Simulation summary

formula, space group, theory, result
F15Hf3Y, P-1, r²SCAN, nearest neighbours (Hf–F) 1.98 Å; nearest neighbours (Y–F) 2.22 Å
Na4Se4Si, Pnma, r2SCAN+rVV10, nearest neighbours (Si–Se) 2.27 Å; nearest neighbours (Na–Se) 2.84 Å
Rb2PbGe2S6, C2/c, r2SCAN+rVV10, nearest neighbours (Ge–S) 2.16 Å; nearest neighbours (Pb–S) 2.86 Å; nearest neighbours (Rb–S) 3.34 Å
La2Rh4SbAs3, P-4m2, r²SCAN, nearest neighbours (Rh–As) 2.44 Å; nearest neighbours (Rh–Sb) 2.56 Å; nearest neighbours (La–As) 3.30 Å
V3CrPt12, P4/mmm, r²SCAN, nearest neighbours (V–Pt) 2.70 Å; nearest neighbours (Pt–Pt) 2.74 Å; nearest neighbours (Cr–Pt) 2.75 Å
ordered Ge0.5Si0.5, C2/m, r²SCAN, nearest neighbours (Si–Si) 2.33 Å; nearest neighbours (Ge–Si) 2.37 Å
Sc4ZnGaAl2, R-3m, r²SCAN, nearest neighbours (Sc–Al) 2.87 Å; nearest neighbours (Sc–Zn) 2.90 Å; nearest neighbours (Sc–Ga) 2.91 Å
AgGa2Rh4Zn, P4/mmm, r²SCAN, nearest neighbours (Rh–Ga) 2.58 Å; nearest neighbours (Rh–Zn) 2.58 Å; nearest neighbours (Rh–Ag) 2.67 Å